Calculated properties

LuAgPb (F-43m) was studied in isotropic Eliashberg theory in PBEsol, with spin-orbit coupling, where its Tc (iso. Eliashberg, w/ SOC) equals 0.0 K.